First-principles data

PBEsol predicts that BaPdCuGa (#160) has a DOS within ~0.2 eV of E_F of 0.615 states/eV per atom and a mean carrier speed at the Fermi energy of 5.013 10⁵ m/s. r2SCAN predicts that the (001) surface of CaSnS2 (P4/nmm) (11.4 Å film) has an EA of 3.13 eV. PET-OMat-S (machine-learned potential) predicts that La3YBi4 (#65) has an average volume per atom of 35.7 Å^3/atom. BEEF-vdW gives the (11-20) surface of LaPt2Ga (P63/mmc) (10.9 Å film) a DOS within ~0.2 eV of E_F of 0.494 states/eV per atom. LDA predicts that a slab model of the (110) surface of MgSbSe2Br (thickness t ≈ 11 Å (ordered-cell indices), I substitution at the outermost Br sites) has a calculated energy band gap of 1.51 eV. HSE06 gives a neutral missing Sr atom (site 1 of 2) in Sr3ScTi2O9 (#164) (supercell size: 30 atoms) a DOS within ~0.4 eV of E_F of 0.427 states/eV per atom. MACE-MPA-0 (machine-learned potential) gives Ta2NbMo13 (#123) a Voigt–Reuss–Hill shear modulus of 106.3 GPa, a Young's modulus E in the Hill approximation of 285.8 GPa, a formation energy referenced to the Pm-3m phases of Nb3Mo13 and Ta3Mo13 of 0.167 meV atom⁻¹, a Poisson's ratio from the Hill-averaged bulk and shear moduli of 0.344, an isotropic aggregate V_P of 6.390 km/s and a transverse sound velocity v_t of the polycrystalline aggregate of 3.115 km/s. PBEsol predicts that a (100)-oriented AgZn2GaS4 surface (#121) (d_slab = 8.2 Å) has an ionization energy of 6.11 eV. r2SCAN predicts that a (10-10)-oriented V6Au surface (#148) (d_slab = 12.9 Å) has a calculated energy band gap of 0.00 eV. r2SCAN+SOC gives a neutral missing Zr atom (site 1 of 3) in Hf2Zr4CN5 (#47) (supercell size: 48 atoms) a DOS within ~0.4 eV of E_F of 0.272 states/eV per atom. SG4 gives Y5Pd4In (P4/mmm) a DOS within ~0.4 eV of E_F of 0.669 states/eV per atom. r2SCAN predicts that Sr3Au2Ga4 (#12) has a DOS within ~0.2 eV of E_F of 0.472 states/eV per atom. HSE06 predicts that the (010) surface of Pb4SnSe2Te3 (C2/m) (4.4 Å film) (remark: doubtful: it includes the strain energy of another functional's geometry) has a surface energy of 0.16 J m-2. EAM (force field) predicts that Fe5CoPdPt3 (#25) has an average volume per atom of 12.6 Å^3/atom. r2SCAN+rVV10 gives a (001)-oriented CrIr2 surface (#63) (d_slab = 8.5 Å) a DOS within ~0.2 eV of E_F of 1.080 states/eV per atom. optB88-vdW gives neutral interstitial H in BaRh2B2 (#139) (25-atom supercell, elemental reference states) (remark: doubtful: it includes the strain energy of another functional's geometry) a formation energy E_f of -0.53 eV.